First-principles data

1. H2 I1 Na1 (P2₁/m): LDA (remark: doubtful) me* 0.59 m0
2. BaPbO₂ (barium lead oxide) (P4/mmm): MACE-MPA-0 (machine-learned potential) incompressibility 77 GPa
3. BaCu₂O₂ (barium copper oxide) (I4₁/amd), +2% uniaxial strain along [100], other dimensions held: SevenNet-0 (machine-learned potential) strain-induced change in total energy 1.968 meV/atom, σ (uniaxial, tension positive) 1.792 GPa
4. C₁₄H₁₄Cl₂N₂OZn (P-1): DD-RSH-CAM calculated band gap 4.37 eV
5. Mn3FeAl4 (P4/mmm), -4.5% uniaxial strain along [001], other dimensions held: PBEsol total magnetic moment per atom 0.76 μ_B/atom
6. NbMnGaC (niobium manganese gallium carbide) (P-6m2): MACE-MPA-0 (machine-learned potential) (remark: without LO-TO splitting) highest-frequency Γ mode without LO–TO splitting 597 cm-1
7. Cu4 Ge1 Se6 Si1 Te2 Zn2 (Pm): B1WC calculated minimum direct energy gap 0.874 eV
8. SrRuO₃ (strontium ruthenium oxide) (P6₃mc), at 15 GPa: PBEsol+DMFT maximum long-time d-shell magnetic moment in the paramagnetic phase 0.609 μ_B, maximum instantaneous local moment of a d shell 1.598 μ_B, mass enhancement m*/m 1.711
9. PtAu₄Cu₃ intermetallic (Pmmm): r²SCAN-L mean density of states in a window of roughly ±0.2 eV centred on EF 0.318 states/eV per atom
10. ordered NbS₁.₅Te₀.₅, 2D sheet, +1.6% uniaxial strain along a shortest lattice vector: r2SCAN mean density of states in a window of roughly ±0.2 eV centred on EF 0.728 states/eV per atom, strain-induced change in total energy 1.970 meV/atom, uniaxial membrane stress (negative in compression) 1.273 N/m
11. Ag1 C1 N1 (R3m): vdW-DF-C09 mh* (harmonic average over directions) 1.277 m0, modulus of rigidity (Hill average) 16.13 GPa, Young's modulus (Voigt–Reuss–Hill average) 43.54 GPa, elastic stiffness c11 30.43 GPa, elastic stiffness c12 14.80 GPa
12. Al4 N3 P1 (Cm): LDA calculated minimum direct energy gap 0.431 eV